1. amorphous InGaZnO4 (a-InGaZnO4), Zn atom (bonded to 5 O; 3.88 Å from the defect) at an O vacancy holding one H (charge -1; as H on metal; the missing O was bonded to 1 In, 1 Ga and 2 Zn; nearest metals Ga at 1.7 Å, Zn at 2.0 Å, Zn at 2.4 Å, In at 3.1 Å and Ga at 3.2 Å): r2SCAN (remark: such values missed their lab check; a learned potential made the glass; it may ionize in a larger cell; metals trap two of the electrons, and in HSE06 such forms are almost never as stable as charge +1) ⁶⁷Zn C_Q 8.7 MHz, electric-field-gradient (EFG) asymmetry η 0.74